DFT results

Calculations on CaLa2Se4 (#10) with r2SCAN+rVV10 yield a G-modulus of 25.4 GPa, an elastic modulus (E) of 63.1 GPa, a Poisson ratio (ν) of 0.24, a ρ_calc of 4.80 g cm⁻³, a bulk modulus −V(∂P/∂V) of 40.0 GPa and a universal elastic anisotropy index of 0.49.
With r2SCAN, we obtain for CsPO2F2 (Pnma) a stiffness matrix element C11 of 19.4 GPa, a stiffness matrix element C12 of 15.5 GPa, a stiffness matrix element C13 of 8.2 GPa, a stiffness matrix element C22 of 35.3 GPa, a stiffness matrix element C23 of 13.1 GPa and a stiffness matrix element C33 of 25.4 GPa.
With r2SCAN+rVV10, we obtain for ZrBr (R-3m) an electric field gradient Vzz at Zr of -1.14 ×10²¹ V/m², an asymmetry parameter of the electric field gradient at Zr of 0.00, a magnitude of the Zr quadrupole coupling constant of 4.84 MHz, a highest Zr NQR frequency of 1.45 MHz, an electric field gradient Vzz at Br of 4.54 ×10²¹ V/m² and an asymmetry parameter of the electric field gradient at Br of 0.00.
With r2SCAN, we obtain for Pt3Bi2Sb (#63) an unscreened Drude plasma energy of 5.74 eV, a minimum principal-axis bare plasma energy ħω_p,min of 5.61 eV, a lowest-energy plasmon of 13.58 eV, a −ε1/ε2 at 633 nm of 0.95, a fraction of incident sunlight absorbed by an opaque specimen of 28 % and a light transmittance τv of a 10 nm layer of 25 %.
With r2SCAN, we obtain for ScCuBeP2 (P3m1) a Sc 3d PDOS at EF (states/eV/Sc atom) of 0.12, a Cu 3d PDOS at EF (states/eV/Cu atom) of 0.026 and a P 3p PDOS at EF (states/eV/P atom) of 0.034.
With r2SCAN, we obtain for VInSn4 (#124) an incompressibility of 48 GPa.
Calculations on ordered CsLiTe0.5Se0.5 (#99) with r2SCAN+rVV10 yield an energy offset between the first and second valence bands of 0.00 eV.
With r2SCAN, we obtain for Mg3RuRh2Ga3 (#189) a Ga 4p PDOS per atom integrated over occupied states of 2.4 and a gallium 4p band centre (filled states only, Fermi level at zero) of -3.37 eV.
With r2SCAN+rVV10, we obtain for LiCePo2 (R-3m) a CBM effective mass of 13.00 m0.
With r2SCAN, we obtain for Tl3AgMo2O8 (#164) a convex hull distance ΔE_hull of 0.0 meV per atom, a cohesive energy of the solid of 4.67 eV atom⁻¹, a ρ_calc of 6.97 g cm⁻³ and a spin-orbit-corrected formation energy per atom of -1.546 eV atom⁻¹.
With r2SCAN, we obtain for CaRhSn (P-62m) a formation energy per atom of -0.68 eV atom⁻¹.
Calculations on BaPd5Ge3 (#63) with r2SCAN yield a spectral reflectance R(λ) at 450 nm of 50 %, a spectral reflectance R(λ) at 550 nm of 55 %, a spectral reflectance R(λ) at 633 nm of 56 % and a spectral reflectance R(λ) at 650 nm of 56 %.
With r2SCAN, we obtain for Ru5Ir (#8) a calculated Eg of 0.00 eV.
With r2SCAN, we obtain for CaGdGa3O7 (#35) a magnitude of the Gd quadrupole coupling constant of 750 MHz and a highest Gd NQR frequency of 375 MHz.
Calculations on Y2Sc4Si3O2 (#139) with r2SCAN yield an Y 4d PDOS at EF (states/eV/Y atom) of 0.77, a Sc 3d PDOS at EF (states/eV/Sc atom) of 0.68, a Si 3p PDOS at EF (states/eV/Si atom) of 0.16 and an O 2p PDOS at EF (states/eV/O atom) of 0.034.
Calculations on Ba12Rh2Ag5 (#12) with r2SCAN yield an ωp of 1.54 eV, a Fermi-surface rms average of vF of 2.52 ×10⁵ m/s, an interconnect figure of merit ρλ of 56.3 ×10⁻¹⁶ Ω m², a lowest plasma frequency ωp of 1.47 eV, a largest principal plasma frequency of 1.63 eV and a ρλ product along the best axis of 49.6 ×10⁻¹⁶ Ω m².
With r2SCAN+U, we obtain for BaW2O6 (#12) a ρ_calc of 7.08 g cm⁻³.
With r2SCAN+U, we obtain for Sr2NbVO6 (#12) a formation energy per atom of -3.18 eV atom⁻¹.
With r2SCAN, we obtain for LaAuOTe (Cmme) a La 5d PDOS per atom integrated over occupied states of 1.4, a centroid of the occupied La 5d PDOS (E_VBM = 0) of -4.10 eV, a La 4f PDOS per atom integrated over occupied states of 0.2, a centroid of the occupied La 4f PDOS (E_VBM = 0) of -3.25 eV, an Au 5d PDOS per atom integrated over occupied states of 9.8 and a centroid of the occupied Au 5d PDOS (E_VBM = 0) of -3.98 eV.
Calculations on Li3Sc2USe6 (#12) with r2SCAN shifted to the HSE06 gap yield a refractive index n at 20° from [010] (λ = 589 nm) of 2.01, a refractive index n at 20° from [100] (λ = 589 nm) of 2.12 and an index of refraction at 589 nm for light polarized perpendicular to the ab-plane of 2.56.
Calculations on AcSbOS2 (#129) with r2SCAN+rVV10 yield an electric field gradient Vzz at O of 1.39 ×10²¹ V/m², an asymmetry parameter of the electric field gradient at O of 0.00, a magnitude of the O quadrupole coupling constant of 0.863 MHz and a highest O NQR frequency of 0.259 MHz.
Calculations on Y2Ni7Zn3 (#10) with r2SCAN yield an ε″ (interband, 3 eV) of 10 and an ε″ (interband, 5 eV) of 5.6.
With r2SCAN+U, we obtain for Ca2InMoO6 (#14) a mean atomic volume of 12.4 Å³ per atom.
Calculations on Rb2CdNp3O12 (#15) with r2SCAN yield a formation energy per atom of -2.53 eV atom⁻¹.